{"compound": "VMn", "space_group": "Pm-3m", "system": "(110) surface, 6.0 Å film", "method": "PET-OMAD-S (machine-learned potential)", "surface formation energy [J m⁻²]": 3.19}